Within r2SCAN meta-GGA, neutral interstitial fluorine (Fᵢ) in Ge₃Si₃N₈ in #174 (supercell of 28 atoms) (remark: doubtful: a missing or small moment may come from starting with too little spin, or none) is found to have a net μ_spin per cell of 0.002 μB and a largest local magnetic moment (spin contribution) of 0.001 μB.